According to r2SCAN, Cd1 Mg1 Pt1 in #194 has a shear modulus μ of 29 GPa and an elastic modulus (E) of 79 GPa.
According to r2SCAN, Al7 Gd8 O24 Si1 in #2 has a shear modulus μ of 122 GPa and an elastic modulus (E) of 305 GPa.
At the r2SCAN+rVV10 level, Al2 Zr3 in #136 shows a shear modulus μ of 70 GPa and an elastic modulus (E) of 175 GPa.
At the PBEsol level, C3 Nb4 Sn1 in #194 shows a shear modulus μ of 117 GPa and an elastic modulus (E) of 300 GPa.
According to r2SCAN+rVV10, Ca1 Mg3 O4 in #221 has a shear modulus μ of 114 GPa and an elastic modulus (E) of 272 GPa.
According to r2SCAN, CsCuO in Cmcm has a shear modulus μ of 7 GPa and an elastic modulus (E) of 20 GPa.
According to r2SCAN+rVV10, Ba3 Sb3 Sc1 in #14 has a shear modulus μ of 15 GPa and an elastic modulus (E) of 38 GPa.
According to r2SCAN+rVV10, Ac1 As1 in #225 has a shear modulus μ of 42 GPa and an elastic modulus (E) of 104 GPa.
At the r2SCAN level, Hf4RuCu in P4/mmm shows a shear modulus μ of 68 GPa and an elastic modulus (E) of 175 GPa.
According to r2SCAN+rVV10, La5BiTe4 in I4/mmm has a shear modulus μ of 27 GPa and an elastic modulus (E) of 71 GPa.
At the r2SCAN+rVV10 level, ordered CaZr0.5Ti0.5SiO5 in #2 shows a shear modulus μ of 73 GPa and an elastic modulus (E) of 184 GPa.
According to r2SCAN+rVV10, In4 P4 S1 Zn1 in #160 has a shear modulus μ of 33 GPa and an elastic modulus (E) of 85 GPa.
According to r2SCAN+rVV10, As8 Cd8 Rh1 Sb8 Sn7 in #1 has a shear modulus μ of 18 GPa and an elastic modulus (E) of 49 GPa.
At the r2SCAN level, C1 Nb1 Ti2 in #12 shows a shear modulus μ of 55 GPa and an elastic modulus (E) of 148 GPa.
At the r2SCAN level, Al2 Li1 Mg1 Pt2 in #164 shows a shear modulus μ of 73 GPa and an elastic modulus (E) of 184 GPa.
At the r2SCAN+rVV10 level, Bi1 C1 Ti3 in #63 shows a shear modulus μ of 60 GPa and an elastic modulus (E) of 156 GPa.